First-principles data

RPBE on rescaled r2SCAN geometries predicts that a single O atom inserted into amorphous WSi2 (in one cell, at the highest saddle of the easiest endless path, with nearby atoms Si 1.63, W 2.09, Si 2.14 Å away, without zero-point energy) (remark: not checked against measurements; for H in metallic glasses such barriers are mostly above the measured ones; a learned potential made the glass) has a permeation activation energy (per atom, referenced to gas-phase triplet O2) of -0.23 eV and an energy barrier to diffusion E_diff of 2.13 eV.
PBEsol on rescaled r2SCAN geometries gives a single O atom inserted into amorphous W36Si14N50 (in one cell, at the highest saddle of the easiest endless path, with nearby atoms W 2.01, W 2.03, W 2.06, Si 2.11, N 2.23 Å away, without zero-point energy) (remark: not checked against measurements; for H in metallic glasses such barriers are mostly above the measured ones; a learned potential made the glass) a permeation activation energy (per atom, referenced to gas-phase triplet O2) of -0.78 eV and an energy barrier to diffusion E_diff of 3.33 eV.